Simulation summary

We ran PBEsol on HSE06 geometries on Au on Si's site next to interstitial vanadium (V, which isn't a vacancy) in diamond cubic Si [Fd-3m] (charge +1, spin 1/2, about C2v symmetry, nucleus: Si with 4 Si at 2.34 to 2.36 Å, 4.81 Å from the atom with the most spin, mean of 2 alike) (remark: the ground state is unsure; may be spin-contaminated; the isotropic part lacks core polarization) and found that its isotropic ²⁹Si hyperfine coupling a is -18.6 MHz and its axial ²⁹Si hyperfine coupling b (A∥ = a + 2b) is -1.51 MHz.

We ran PBEsol on HSE06 geometries on the Vac_C-Ga_Si complex in 4H-silicon carbide [P6_3mc, No. 186] (4H polytype, charge 0, spin 1/2, on the hexagonal site of Si and the quasi-cubic site of C, about Cs symmetry, nucleus: Si with 4 C at 1.88 to 1.89 Å, 3.03 Å from the atom with the most spin, mean of 2 alike) (remark: the isotropic part lacks core polarization) and found that its isotropic ²⁹Si hyperfine coupling a is -21.4 MHz and its axial ²⁹Si hyperfine coupling b (A∥ = a + 2b) is -2.76 MHz.

We ran DD-PBE0 on HSE06 geometries on Pd_Si in β-silicon nitride (charge -3, spin 1/2, about C1 symmetry, nucleus: Si with 4 N at 1.65 to 1.77 Å, 3.22 Å from the atom with the most spin) (remark: the isotropic part lacks core polarization) and found that its isotropic ²⁹Si hyperfine coupling a is 7.48 MHz and its axial ²⁹Si hyperfine coupling b (A∥ = a + 2b) is -1.07 MHz.

When Ag on Si's site in zinc-blende SiGe [F-43m] (an ordered alloy, charge -2, spin 1/2, about C1 symmetry, nucleus: Si with 4 Ge at 2.39 to 2.41 Å, 2.39 Å from the atom with the most spin) is calculated with PBEsol on HSE06 geometries (remark: the isotropic part lacks core polarization), the isotropic ²⁹Si hyperfine coupling a is -8.12 MHz and the axial ²⁹Si hyperfine coupling b (A∥ = a + 2b) is -2.74 MHz.

We ran PBEsol on HSE06 geometries on Ti on Hf's site next to a vacancy of O in HfSiO4 [I41/amd] (charge +1, spin 1/2, about Cs symmetry, nucleus: Si with 4 O at 1.63 to 1.65 Å, 3.56 Å from the atom with the most spin) (remark: the isotropic part lacks core polarization) and found that its isotropic ²⁹Si hyperfine coupling a is -16.3 MHz and its axial ²⁹Si hyperfine coupling b (A∥ = a + 2b) is -0.72 MHz.